Simulation summary

crystal & symmetry & case & theory & remark & result \\
\hline
isolated neutral He–Ge diatomic system & - & lowest electronic state found, head-on collision, vs. center-of-mass energy & scalar-relativistic LDA & not checked against measurements & internuclear separation at closest approach for E = 1000 eV 0.2293 angstrom; internuclear separation at closest approach for E = 3000 eV 0.1299 angstrom \\
β-Si3N4(0001) with 6.0 NH2 and 6.0 NH per nm² & - & C atom (in C4H10Al; bonded to 2 H, C and Al; one of 2 alike) of the adsorbed product of the step N-H* + AlEt3 → N-AlEt2* + C2H6, coverage 0.67 per nm² & r²SCAN+rVV10 & the product may have lower forms & length of the shortest carbon–hydrogen bond 1.09 angstrom; longest C–H bond length 1.10 angstrom; C–C bond length 1.53 angstrom; carbon–aluminum bond length 2.00 angstrom; Δz above the uppermost heavy atom of the adsorbate-free surface 1.3 angstrom \\
monoclinic hafnium dioxide & - & V_Hf–H_i complex, charge -3, C1 symmetry, local vibrational mode: the 2nd highest of 2, a bend or wag of H across its bond to O & r²SCAN & - & ¹⁶O → ¹⁸O isotope shift of the harmonic frequency for an O atom 0.99 Å from the defect H atom -3.4 cm^-1 \\
clean (0001) face of Al2O3 in the alpha phase & - & surface Al atom (bonded to 3 O, and to Br of the adsorbate; 0.4 Å above the adsorbate-free surface's top heavy atom; one of 3 alike) beside reacted SiBr4 (split into Br3Si (on Al and O) and Br (on Al)), adsorbate coverage of 0.73 per nm² & r²SCAN on r²SCAN+rVV10 geometries & other products may be lower & initial-state Bader charge of Al (no core hole) 2.45 e; QTAIM charge of Al in the presence of the core hole, including the hole's charge 2.80 e \\
diamond cubic Si & Fd-3m & Ag on Si's site next to interstitial H, charge +1, spin 1/2, about C1 symmetry, nucleus: Si with 3 Si at 2.32 to 2.35 Å and 1 Ag at 2.52 Å, with the most spin & HSE06 & the isotropic part lacks core polarization & weakest principal silicon-29 hyperfine coupling -69.6 MHz; middle principal silicon-29 HFC value by magnitude -69.8 MHz; largest-magnitude principal value of the ²⁹Si hyperfine tensor -190 MHz \\
Sc- and Ta-codoped o-HfO2 (Pca2₁), Sc at 12.5% and Ta at 12.5% of the cation sublattice & - & stress-free, Hf24Sc4Ta4O64 SQS supercell, one configuration & r²SCAN & not checked against measurements & orientationally averaged ε∞ 4.83 \\
TiO2:Al (rutile, 2 Al_Ti + 1 V_O in 12 f.u.) & - & lowest arrangement found, stress-free, space group Pm, the ideal rutile cell's axes a ≤ b, single domain at 0 K and fixed strain & LDA & the same calculation in r2SCAN+rVV10 missed its lab check; seems to include a switch that may be irreversible; the cell is polar, so this may be a frozen ferroelectric's response; undoped rutile TiO2 comes out much too soft & secant permittivity along c between ±1 MV/cm 223; induced polarization at 1 MV/cm in the stiffer direction along the c axis 14.98 μC/cm²; U_stored (1 MV/cm, E ∥ c, stiffer polarity) 6.02 J/cm³; electric polarisation induced by a 1 MV/cm field in the more polarisable sense of the c axis 24.32 μC/cm²; stored energy density W at E = 1 MV/cm (E ∥ c, softer sense) 6.02 J/cm³ \\
dried a-SiO2 with strained, exposed Si sites and 1.4 free OH/nm² & - & inhibitor layer of aniline (bound by aniline → C6H6N* + H*, opening a bond of the surface), in-plane cell area 1.45 nm² & ωB97M-V//r²SCAN+rVV10 & r2SCAN+rVV10 missed its lab check on layers' densities and losses; one more molecule would fit; one patch of a glass that a learned potential made; sensitive to the site; the slab has a lower form & saturation coverage, until sites run out or further molecules gain over 1.2 eV less than the first 1.4 molecules per nm² \\
amorphous InGaZnO4 with a low mass density of 5.24 g cm⁻³ & - & metal atom (of those within 4 Å) whose 1s level changes most at an O vacancy (charge +2) & LAK on r²SCAN geometries & such values missed their lab check; a learned potential made the glass; some sites include a lasting rearrangement of the glass & ⁷¹Ga nuclear quadrupole coupling constant C_Q (mean absolute value, 7 sites with Ga in that position) 32.4 MHz; ⁷¹Ga nuclear quadrupole coupling constant C_Q (smallest absolute value, 7 sites with Ga in that position) 6.6 MHz; maximum absolute ⁷¹Ga quadrupolar coupling constant C_Q among 7 sites where that atom is Ga 61.9 MHz; 1σ scatter in the magnitude of C_Q(⁷¹Ga) over 7 sites occupied by Ga 21.3 MHz \\
a single Co adatom on Cu(100) with Mn in a quarter of its top layer & - & - & transition-state theory on r²SCAN+rVV10 with PBEsol's prefactor & not checked against measurements; the added element's arrangement is assumed & surface-diffusion hop rate per path, lowest-barrier direction, 25 °C 6.5 s⁻¹; surface-diffusion hop rate per path, lowest-barrier direction, 100 °C 1600 s⁻¹; surface-diffusion hop rate per path, lowest-barrier direction, 250 °C 800000 s⁻¹; surface-diffusion hop rate per path, lowest-barrier direction, 400 °C 2.6e+07 s⁻¹ \\
isolated neutral Ca–Re diatomic system & - & spin-polarized (unrestricted), lowest state found & scalar-relativistic CCSD(T) & unlike r2SCAN's & net number of unpaired electrons at 2.4 Å 5 \\
cubic rhodium aluminide & No. 221 & freestanding [111]-oriented nanowire, 0.81 nm in diameter,, wire stoichiometry Al10Rh10, 20 atoms in the 1D unit cell & PBEsol on rescaled r²SCAN geometries & this method missed its lab check on elements' work functions & work function 4.49 eV \\
intermediate of the gas-phase ligand exchange Ru(C2H5)Cp(CO)2 + Al(CH3)3 → Ru(CH3)Cp(CO)2 + Al(C2H5)(CH3)2 & - & S = 0, new bonds formed and old bonds not yet broken & ωB97M-V//ωB97X-D3(BJ) & not checked against measurements & ΔH(298 K) relative to separated reactants 114.1 kJ mol⁻¹ \\
monoclinic hafnium zirconate & No. 7 & Al_Hf–V_O complex, ordered phase of the alloy, minimum-energy defect configuration at each q & r²SCAN & not checked against measurements & lowest principal value of the elastic dipole tensor for q = -1, EF = E_VBM (positive = expansive) -13.6 eV; elastic dipole P_mid (intermediate eigenvalue, positive for outward expansion of the crystal), charge -1, EF = VBM -10.0 eV; largest principal value of the elastic dipole tensor in charge state -1 with the Fermi level at the VBM (positive for lattice expansion) 0.1 eV \\
HfCp2Cl2 adsorbed on bare W(110) & - & coverage 0.88 per nm², intact & rev-vdW-DF2 & at best metastable, as a reacted form is lower in r2SCAN+rVV10 & shortest Cl_ads–W_surf bond distance 2.53 angstrom \\
clean Rh(111) surface & - & surface Rh atom (bonded to H and 9 Rh, and to C of the adsorbate; level with the adsorbate-free surface's top heavy atom; one of 2 alike) beside reacted GaEt3 (split into C2H5Ga (on Rh) and 2 × C2H5 (on Rh)), adsorbate coverage of 1.01 per nm² & PBEsol ΔSCF on r²SCAN+rVV10 geometries & its lab check passed, but had no case like this; other products may be lower & Rh 3d5/2 XPS peak position on a Fermi-referenced binding-energy scale calibrated with one measured line 306.96 eV; binding energy offset of the rhodium 3d5/2 photoemission peak from the substrate's own peak -0.26 eV \\